DFT results

Ga6As5Bi in #8, Ge atom occupying a Ga lattice site (site 2 of 6), site fraction 1/18 by PET-OMAD-S+D3(BJ) (machine-learned potential) → ΔE_sub 0.82 eV
AlGaCuO4 in Cm by PBEsol → calculated electronic band gap 0.00 eV; vs measured: AlGaCuO4 (phase not stated): band gap 1.87 eV
Ga5InTe6 in #8, neutral missing Ga atom (site 5 of 5), relative to the pure elements, supercell of 36 atoms by PBE+D3(BJ) → defect formation energy 2.13 eV
(100)-oriented TiVGe2 surface in #71, film thickness 5.3 Å by PBE → density of states N(E) averaged over approximately EF ± 0.2 eV 1.085 states/eV per atom